ωB97X-D3(BJ) gives gaseous IrH(CO)3⁻ (doublet, anion of: tricarbonylhydridoiridium) a largest C-Ir-H angle of 180 degrees.
ωB97X-D3(BJ) predicts that gaseous IrH(CO)4⁻ (doublet, anion of: tetracarbonylhydridoiridium) has a largest C-Ir-H angle of 178 degrees.